Formula; Symmetry; Case; Theory; Electron mobility averaged over all directions at 300 K [cm²/Vs]; Directionally averaged electron mobility in the plane of the applied strain at T = 300 K [cm²/Vs]; μe,⊥(300 K) along the strain-plane normal [cm²/Vs]; Directionally averaged hole mobility at 300 K [cm²/Vs]; Average μh in the strain plane at 300 K [cm²/Vs]; μh,⊥ (⊥ to strained plane, T = 300 K) [cm²/Vs]
rock-salt MgSe; Fm3̄m; -2% biaxial strain in the (001) plane; PBEsol on HSE06 bands + SOC; 142.5; 141.3; 145.1; 39.35; 32.52; 53.01